Computed values

| compound | system | method | remark | ¹⁷O QCC (C_Q) [MHz] | quadrupole asymmetry parameter η |
|---|---|---|---|---|---|
| amorphous InGaZnO4 | O atom (bonded to 1 Ga and 2 Zn; 3.61 Å from the defect) at an O vacancy (charge +2; the missing O was bonded to 1 In, 1 Ga and 1 Zn; nearest metals Zn at 2.3 Å, In at 2.6 Å, Ga at 2.7 Å, Zn at 3.2 Å and In at 3.4 Å) | DFT (r2SCAN) | such values missed their lab check; a learned potential made the glass | 5.39 | 0.65 |